Q: What does r2SCAN+rVV10 give for a shorted capacitor of wurtzite Al0.67Sc0.33N (0001) between C-ended TiC(111) electrodes (8 cation planes thick, ordered alloy with zigzag chains of the rarer cation, rock-salt TiC strained to fit the film, single domain, at the interface that the polarization points toward) (remark: not checked against measurements; the electrode is strained by up to 7.1%; an electrode reconstructed; an interface reacted)?
A: The interfacial Al–C contact density (Al in the film, C in the electrode) is 7.2 per nm², the shortest distance from a film aluminum atom to an electrode carbon atom is 2.08 Å, the ⟨d⟩ of Al(film)–C(electrode) contacts is 2.09 Å, the interfacial Sc–C contact density (Sc in the film, C in the electrode) is 7.2 per nm², the shortest distance from a film scandium atom to an electrode carbon atom is 2.38 Å and the ⟨d⟩ of Sc(film)–C(electrode) contacts is 2.48 Å.